First-principles data

(32-53) twin boundary in WC-type WC by LAK + Landauer transport (remark: the same calculation in r2SCAN missed its lab check on pure metals' clean boundaries) -> RA product 7.82 fΩ m², average electron reflection coefficient 62.1 %, Landauer conductance per unit area 0.07938 ×10¹⁵ S/m²
fcc Rh(111)/Ir(111) bimetal junction with fcc Ir, mean of 3 small samples, listed from the bottom up, strained by up to 0.6%, close-packed rows parallel, with about 50% of the atoms exchanged at random between the two interfacial planes by r2SCAN + Landauer transport (remark: this method missed its lab check on sharp joins of pure metals; the mixing is imposed, and needn't be stable; it has moments that may be an artifact) -> RA product 0.0782 fΩ m²
Σ59 (7-13)[11-2] symmetric tilt grain boundary in fluorite CoSi2 by LAK + Landauer transport (remark: the same calculation in r2SCAN missed its lab check on pure metals' clean boundaries; a lower structure may exist) -> RA product 2.08 fΩ m², average electron reflection coefficient 62.3 %, Landauer conductance per unit area 0.2990 ×10¹⁵ S/m²
the Σ5 (740)/(810)[001] asymmetric tilt grain boundary in fcc Rh by PBEsol + Landauer transport (remark: the same calculation in r2SCAN missed its lab check) -> RA product 0.466 fΩ m², average electron reflection coefficient, incident from the (740) grain 52.0 %, average electron reflection coefficient, incident from the (810) grain 52.5 %, Landauer conductance per unit area 1.120 ×10¹⁵ S/m²
C40 NbSi<sub>2</sub>(0001)/O/C40 NbSi<sub>2</sub>(0001) junction with 6.7 O atoms/nm², stacking from bottom to top, close-packed rows parallel by LAK + Landauer transport (remark: the same calculation in r2SCAN missed its lab check on sharp joins of pure metals; an idealized interface; may not be converged) -> RA product 7.48 fΩ m², average electron reflection coefficient 71.7 %, Landauer conductance per unit area 0.09590 ×10¹⁵ S/m²
the Σ31 (51-60)[0001] symmetric tilt grain boundary in hcp Ru by LAK + Landauer transport (remark: the same calculation in r2SCAN missed its lab check; a lower structure may exist) -> RA product 0.685 fΩ m², average electron reflection coefficient 49.7 %, Landauer conductance per unit area 0.7256 ×10¹⁵ S/m²
the a fault with a vector of about [0.44 -0.38 0.5], which began as the Al-rich antiphase boundary on (2 1 0) with displacement vector 1/2[1 -1 1] in CsCl-type RhAl by PBEsol + Landauer transport (remark: the same calculation in r2SCAN missed its lab check on pure metals' clean boundaries; it slid to another displacement vector as it relaxed) -> RA product 1.69 fΩ m², average electron reflection coefficient 43.0 %, Landauer conductance per unit area 0.2551 ×10¹⁵ S/m²
asymmetric 27.8° grain boundary (2 -8 7)/(-10 4 1) (Σ13) in bcc W by PBEsol + Landauer transport (remark: the same calculation in r2SCAN missed its lab check) -> RA product 1.39 fΩ m², average electron reflection coefficient, incident from the (2 -8 7) grain 55.0 %, average electron reflection coefficient, incident from the (-10 4 1) grain 57.2 %, Landauer conductance per unit area 0.4047 ×10¹⁵ S/m²
Σ97 (978)[11-2] symmetric tilt grain boundary in bcc Mo by r2SCAN + Landauer transport (remark: this method missed its lab check; may not be converged) -> RA product 0.781 fΩ m², average electron reflection coefficient 48.6 %, Landauer conductance per unit area 0.6214 ×10¹⁵ S/m²
the bcc W(110) / about 10 Å of melt-quenched TaN / bcc W(110) junction, the lowest in energy of 3 small samples, listed from the bottom up, close-packed rows parallel by r2SCAN + Landauer transport (remark: this method missed its lab check on sharp joins of pure metals; a learned potential made the glass) -> RA product 5.57 fΩ m², average electron reflection coefficient 81.7 %, Landauer conductance per unit area 0.1467 ×10¹⁵ S/m²
CsCl-structured IrAl(110) on both sides of 7.9 O atoms per square nanometre, stacking from bottom to top, close-packed rows parallel by PBEsol + Landauer transport (remark: the same calculation in r2SCAN missed its lab check on sharp joins of pure metals; an idealized interface; a lower structure may exist) -> RA product 10.1 fΩ m², average electron reflection coefficient 76.5 %, Landauer conductance per unit area 0.07558 ×10¹⁵ S/m²
CsCl-type NiAl(110) / about 10 Å of melt-quenched Ta3SiN2 / CsCl-type NiAl(110) junction, lowest-E of 3 small models, layers in order from the bottom up, parallel close-packed rows by r2SCAN + Landauer transport (remark: this method missed its lab check on sharp joins of pure metals; a learned potential made the glass) -> RA product 3.22 fΩ m², average electron reflection coefficient 76.9 %, Landauer conductance per unit area 0.2386 ×10¹⁵ S/m²
fcc Cu(111) / Si-terminated fluorite CoSi2(111) junction, lowest layer listed first, 9 and 4 surface cells matched, strain within 0.5%, close-packed rows parallel by LAK + Landauer transport (remark: the same calculation in r2SCAN missed its lab check on sharp joins of pure metals; an idealized interface) -> RA product 1.78 fΩ m², mean electron reflectivity seen from the lower Cu 68.4 %, mean interface reflection probability for electrons from the upper CoSi<sub>2</sub> 56.7 %, Landauer conductance per unit area 0.3515 ×10¹⁵ S/m²
MnP-type NiSi(010) / Ti-terminated rock-salt TiN(111) (7 atomic planes) / MnP-type NiSi(010) junction, stack listed bottom to top, 4:15:4 surface unit cells, maximum strain 3.7%, twist between close-packed rows of successive crystals 5° then 5° by r2SCAN + Landauer transport (remark: this method missed its lab check on sharp joins of pure metals; an idealized interface) -> RA product 3.93 fΩ m², average electron reflection coefficient 69.0 %, Landauer conductance per unit area 0.1756 ×10¹⁵ S/m²
Σ85 (920)[001] symmetric tilt grain boundary in fcc Cu by LAK + Landauer transport (remark: the same calculation in r2SCAN missed its lab check) -> RA product 0.126 fΩ m², average electron reflection coefficient 12.4 %, Landauer conductance per unit area 0.9897 ×10¹⁵ S/m²
asymmetric 48.9° grain boundary (1 -4 0)/(-10 -2 7) (Σ51) in fcc Al by LAK + Landauer transport (remark: the same calculation in r2SCAN missed its lab check) -> RA product 0.424 fΩ m², average electron reflection coefficient, incident from the (1 -4 0) grain 38.7 %, average electron reflection coefficient, incident from the (-10 -2 7) grain 35.5 %, Landauer conductance per unit area 0.8763 ×10¹⁵ S/m²